r2SCAN meta-GGA run on PuGa3 (P63/mmc) finished: largest site-resolved magnetic moment = 5.00 Bohr magnetons, net magnetization = 0.00 T, magnitude of the spin polarisation P at the Fermi energy = 0.00 %, energetic preference for ferromagnetism over the lowest-lying alternative ordering = -63 meV per magnetic atom
RPA on RPBE's orbitals, for r2SCAN's lowest face run on AgZnAl2 (R-3m, No. 166) finished: surface energy γ (RPA) = 0.79 J m⁻²
r2SCAN meta-GGA run on L12 TiZn3 (Pm-3m) finished: ΔEf = -0.22 eV atom⁻¹
r2SCAN meta-GGA run on GaZr4N3 (P63/mmc, No. 194), Mg in an interstitial position (remark: with one Ga atom pushed out of its site, with the framework broken) finished: Mg–host binding energy for a single guest atom = -0.87 eV
r2SCAN meta-GGA run on Lu3Pt4(11-20) slab (R-3, No. 148) finished: surface energy σ = 1.40 J m⁻²
r2SCAN+rVV10 run on SrLaPd (Cmcm, No. 63) finished: crystallographic density Dx = 5.34 g/cc, decomposition energy (negative if stable) = 42 meV per atom, cohesive energy (E_coh) = 4.03 eV atom⁻¹, density of states at the Fermi level = 0.88 per eV per atom
HSE06, as a correction to r2SCAN+rVV10 run on alpha-plumbous oxide(0 0 1) slab (P4/nmm, No. 129) finished: HSE06 E_vac − E_VBM at the most stable surface = 4.51 eV, E_vac − EC (HSE06) = 2.64 eV
HSE06 hybrid DFT run on CuHgInTe3 (Cc, No. 9) finished: calculated band gap = 0.60 eV